Computed values

1. cubic Pb₄Se₃S [Pm3̄m, cubic]: DFT (LDA) energy of mixing ΔE_mix (reference states: PbSe and PbS, both in space group Fm3̄m) 9.214 meV/atom